First-principles data

According to DFT-r2SCAN, Na2Li3AuS3 [C2/m] has a density of 3.51 g/cm³ and a cohesive energy of 3.33 eV/atom.